FeOsSi4 in Cmce, #64; r2SCAN; formation energy: -0.4 eV atom⁻¹